Computed values

[HSE] K₂CdAsH (P2₁/m), point defect In_Cd, 1 in 8: calculated gap between filled and empty levels = 0.000 eV
[DD-RSH-CAM] C₃Se₂Cl₄ (P2₁/m), neutral point defect Cl_Se, 36-atom cell: calculated gap between filled and empty levels = 1.958 eV, net spin moment of the cell = 1 μB, largest spin moment on one atom = 0.231 μB
[BEEF-vdW] ordered Cd₀.₅Zn₀.₅O (P4̄m2): calculated gap between filled and empty levels = 0.135 eV
[GGA-PBEsol] chalcopyrite CdGeP2 (I-42d), Pd substituting for Ge, 25% Pd: calculated gap between filled and empty levels = 0.000 eV
[HSE06+D3(BJ)] Bi₃Sb₃Se₂Te₇ (P3m1): calculated gap between filled and empty levels = 0.369 eV
[r2SCAN0] NaCuZr2F11 (P-1), neutral Ar interstitial, 30-atom cell: calculated gap between filled and empty levels = 6.629 eV, net spin moment of the cell = 2 μB, largest spin moment on one atom = 0.880 μB
[r²SCAN] filled skutterudite ThRu₄P₁₂, point defect Si_P, 1 in 24: calculated gap between filled and empty levels = 0.000 eV
[GGA-PBEsol] WZ gallium monoarsenide, point defect Pt_Ga, 6.25% Pt: calculated gap between filled and empty levels = 0.000 eV
[r2SCAN+SOC] Sr9Sn3O2 (P-3m1), Ge substituting for Sn (site 2 of 2), 1 in 6: calculated gap between filled and empty levels = 0.122 eV
[r2SCAN-L] Sn₃Ge₃Se₄Te₂ (Cm), point defect Bi_Te (next to 4 Ge and 2 Sn), 1 in 6: calculated gap between filled and empty levels = 0.000 eV
[vdW-DF-C09] magnesium cobalt copper oxide Mg₂Co₃CuO₈ (R3m), point defect Rh_Co, 1 in 6: calculated gap between filled and empty levels = 0.000 eV
[GW (G0W0 from r2SCAN)] cadmium gallium hafnium oxide Cd₃Ga₂HfO₈ (Cm), neutral point defect Vac_O (site 2 of 8), 28-atom cell: calculated gap between filled and empty levels = 1.177 eV
[HSE] BeZn₄S₃Te₂ (R3m), point defect Ag_Zn (site 3 of 4), 25% Ag: calculated gap between filled and empty levels = 0.000 eV
[HSE] GdBiO4 (C2/c), Sb substituting for Bi, 1 in 4: calculated gap between filled and empty levels = 2.566 eV, net spin moment of the cell = 28 μB, largest spin moment on one atom = 6.943 μB
[GGA-PBEsol] intermetallic MoGa₃ (P4₂/mnm), neutral point defect Hᵢ, 32-atom cell: calculated gap between filled and empty levels = 0.000 eV
[optB86b-vdW] ordered GaAs₀.₂₅Sb₀.₇₅ (P4̄m2), point defect Pb_Ga (next to 2 As and 2 Sb), 1 in 16: calculated gap between filled and empty levels = 0.000 eV